Calculated properties

formula	system	theory	remark	result
fourth transition state in the aqueous cleavage of the Ge-O bond of GeF3-OSiH3 (a cluster model of SiGe's oxide) by HF with H3O⁺	3 further explicit waters, etchant at 1 mol/L, its parts already together, associative path; at this point: Ge-O breaks	ωB97M-V/SMD//B3LYP-D4	the vibrations don't confirm a saddle	WBI(Ge–O_leaving) 0.03; IAO atomic charge at the Ge centre 1.94 e; intrinsic atomic orbital (IAO) charge of the departing oxygen -0.84 e
fourth transition state in the aqueous cleavage of the Ge-O bond of GeF3-OGe(OH)3 (a cluster model of GeO2) by F⁻	3 further explicit waters, etchant at 1 mol/L, associative path; at this point: Ge-O breaks	ωB97M-V/SMD//B3LYP-D4	-	WBI(Ge–O_leaving) 0.04; IAO atomic charge at the Ge centre 1.90 e; intrinsic atomic orbital (IAO) charge of the departing oxygen -0.88 e
the third intermediate in the aqueous cleavage of the Ge-O bond of GeF3-OGe(OH)3 (a cluster model of GeO2) by HF	3 further explicit waters, etchant at 1 mol/L, associative path; at this point: adduct	ωB97M-V/SMD//B3LYP-D4	-	WBI(Ge–O_leaving) 0.43; IAO atomic charge at the Ge centre 1.87 e; intrinsic atomic orbital (IAO) charge of the departing oxygen -0.79 e
first transition state in the aqueous cleavage of the Ge-O bond of Ge(OH)3-OSiH3 (a cluster model of SiGe's oxide) by HCl	3 further explicit waters, etchant at 1 mol/L, its parts already together, associative path; at this point: Ge-Cl forms	ωB97M-V/SMD//B3LYP-D4	-	WBI(Ge–O_leaving) 0.75; IAO atomic charge at the Ge centre 1.72 e; intrinsic atomic orbital (IAO) charge of the departing oxygen -0.97 e; WBI of the forming Ge–Cl bond 0.21
third transition state in the aqueous cleavage of the Ge-O bond of GeCl(OH)2-OGeH3 (a cluster model of GeO2) by H2O2 (keeping its O-O bond)	3 further explicit waters, etchant at 1 mol/L, associative path; at this point: Ge-O breaks	ωB97M-V/SMD//B3LYP-D4	-	WBI(Ge–O_leaving) 0.15; IAO atomic charge at the Ge centre 1.59 e; intrinsic atomic orbital (IAO) charge of the departing oxygen -0.84 e
the second transition state in the aqueous cleavage of the Ge-O bond of Ge(OH)3-OGeH3 (a cluster model of GeO2) by H3PO4	3 further explicit waters, etchant at 1 mol/L, associative path; at this point: H transfer	ωB97M-V/SMD//B3LYP-D4	-	WBI(Ge–O_leaving) 0.60; IAO atomic charge at the Ge centre 1.74 e; intrinsic atomic orbital (IAO) charge of the departing oxygen -0.82 e
the second transition state in the aqueous cleavage of the Ge-O bond of Ge(OH)2F-OSiH3 (a cluster model of SiGe's oxide) by F⁻	3 further explicit waters, etchant at 1 mol/L, associative path; at this point: Ge-O forms	ωB97M-V/SMD//B3LYP-D4	-	WBI(Ge–O_leaving) 0.65; IAO atomic charge at the Ge centre 1.78 e; intrinsic atomic orbital (IAO) charge of the departing oxygen -1.00 e; WBI of the forming Ge–O bond 0.11
first transition state in the aqueous cleavage of the Ge-O bond of Ge(OH)3-OSiH3 (a cluster model of SiGe's oxide) by HF with H3O⁺	3 further explicit waters, etchant at 1 mol/L, its parts already together, associative path; at this point: Ge-F forms and H transfer	ωB97M-V/SMD//B3LYP-D4	-	WBI(Ge–O_leaving) 0.68; IAO atomic charge at the Ge centre 1.77 e; intrinsic atomic orbital (IAO) charge of the departing oxygen -0.97 e; WBI of the forming Ge–F bond 0.15